Formula; Symmetry; Case; Method; Remark; Result
Co3Ni; No. 166; -; PBEsol+DMFT; -; "largest lasting moment of a d shell in the paramagnet 0.823 μB; largest instantaneous moment of a d shell 1.633 μB; mass enhancement of the quasiparticles 2.218"
F12NiV2; No. 2; -; rVV10; without LO-TO splitting; highest zone-center phonon frequency 745 cm-1
Sr2Ga6Al7Si; P1; middle pair; PBEsol; -; "density of states within about 0.4 eV of the Fermi level 0.290 states/eV per atom; interaction energy of the pair (negative for attraction) -0.074 eV"
Co3PtNi2; P3m1; -; PET-OMat-S (machine-learned potential); -; "elastic constant C44 84.10 GPa; Poisson's ratio (Hill average) 0.275; longitudinal speed of sound in a polycrystal 5.365 km/s; transverse speed of sound in a polycrystal 2.987 km/s; elastic Debye temperature 433.7 K"
Y5Pd4In; P4/mmm; (101) surface, 10.3 Å film; PBEsol; -; "mean distance to the nearest neighbour 2.896 Å; distance between the film's outermost nuclei 9.501 Å; shortest distance between two atoms 2.794 Å"
HgMg2S8Zn5; No. 156; Sb atom occupying a S lattice site (site 3 of 8), 1 of 24 replaced; B1WC; -; "theoretical widest gap near the Fermi level 1.330 eV; theoretical gap between filled and empty levels 0.000 eV"
AlAu4Y5; No. 123; (110)-oriented surface, thickness t = 7.5 Å; r2SCAN; doubtful; density of states within about 0.2 eV of the Fermi level 0.724 states/eV per atom
AgBiF4; No. 123; (101)-oriented surface, thickness t = 13.0 Å; HSE06; -; "mean distance to the nearest neighbour 2.347 Å; distance between the film's outermost nuclei 11.56 Å; shortest distance between two atoms 2.205 Å"
AgO5Se2; No. 2; neutral interstitial Cu, 32-atom host supercell; rVV10; doubtful: a label or description may not fit the structure that was computed; "net spin moment of the cell 1 μB; largest spin moment on one atom 0.503 μB"
AsP; -; Ge atom occupying an As lattice site in a sheet, Ge doping level: 25%; HSE06; -; theoretical gap between filled and empty levels 0.000 eV
ordered CaS0.8Se0.2; No. 12; (100)-oriented surface, thickness t = 11.6 Å; MS1; -; electron affinity 2.50 eV
Pd3CuAgSb; Pm; -; MS0; -; density of states within about 0.4 eV of the Fermi level 0.359 states/eV per atom
TiAgIn; C2/m; (100) surface, 7.1 Å film; PBEsol+DMFT; -; theoretical band gap 0.00 eV
K2NbO6Ta; No. 107; -; RPA@r²SCAN; doubtful: it includes the strain energy of another functional's geometry; energy of mixing from KNbO3 and KTaO3 in the P4mm structure 0.216 meV/atom
CdSb2Se4; No. 12; Hg atom occupying a Sb lattice site, 1 of 12 replaced; r²SCAN+D3(BJ); -; "lattice constant a 13.43 Å; lattice constant b 4.018 Å; lattice constant c 7.196 Å; mean distance from the doped site to its 6 nearest neighbours 2.974 Å; change in volume per atom -3.688 %"
BiFS; No. 62; neutral F-site vacancy, 24-atom host supercell; LDA; -; "theoretical widest gap near the Fermi level 1.129 eV; theoretical gap between filled and empty levels 0.000 eV"
Cu4Hf3Si2; No. 189; Ni atom occupying a Cu lattice site (12-fold site), 1 of 12 replaced; PBEsol; -; density of states within about 0.4 eV of the Fermi level 0.354 states/eV per atom
ordered Cs1.5K0.5S; No. 115; Bi atom occupying a S lattice site, 1 of 8 replaced; AM05; -; theoretical gap between filled and empty levels 0.128 eV
TaZn2Al5; C2/m; V substituting for Ta, 1 in 4; r2SCAN; -; density of states within about 0.4 eV of the Fermi level 0.365 states/eV per atom
GdTe2; P4/nmm; -; HISS; -; theoretical band gap 0.00 eV
kesterite Cu2ZnSnSe4; I-4; Cd substituting for Cu (site 1 of 2), 10% Cd; r2SCAN; -; "lattice constant a 5.745 Å; lattice constant c 11.47 Å; mean distance from the doped site to its 4 nearest neighbours 2.640 Å; change in volume per atom 2.393 %"
CuLaRhZn; No. 160; -; TM; -; density of states within about 0.4 eV of the Fermi level 0.509 states/eV per atom
BaCdO2; Pnma; (001) surface, 11.9 Å film; HSE06; -; "mean distance to the nearest neighbour 2.275 Å; distance between the film's outermost nuclei 10.85 Å; shortest distance between two atoms 2.082 Å"
BaOsF6; R-3m; Y substituting for Ba, 1 in 4; PBEsol; -; "net spin moment of the cell 7 μB; largest spin moment on one atom 1.073 μB"
Ca4Al2N; I41/amd; (110) surface, 5.1 Å film; r2SCAN; -; "mean distance to the nearest neighbour 2.374 Å; distance between the film's outermost nuclei 4.541 Å; shortest distance between two atoms 2.121 Å"
Ca2S; No. 166; neutral Ca-site vacancy (3-fold site), Ca-rich limit, 24-atom supercell; PET-MAD-S 1.6 (machine-learned potential); -; formation energy 1.65 eV
BaPb4Se5; No. 71; (010)-oriented surface, thickness t = 12.4 Å; PBEsol; -; ionization energy 4.25 eV
MgZn4SeTe4; Cm; -; SevenNet-l3i5 (machine-learned potential); -; volume 29.3 Å³/atom
YAP (AlO3Y); -; (001)-oriented surface, thickness t = 7.7 Å; HSE06; -; ionization energy 7.25 eV
Hf2Se4Te2Ti; No. 8; ultrathin sheet, thickness of 2 layers; r²SCAN+D3(BJ); -; "mean distance to the nearest neighbour 2.655 Å; height between the outermost atoms 9.857 Å; mean spacing of the layers 6.453 Å"
AsAu2PSr2; No. 187; (11-20)-oriented surface, thickness t = 11.0 Å; TASK; -; electron affinity 2.90 eV
NiAl8; I4/mmm; Sn substituting for Al (next to 11 Al and 1 Ni), 1 in 24; r2SCAN; doubtful; substitution energy 1.08 eV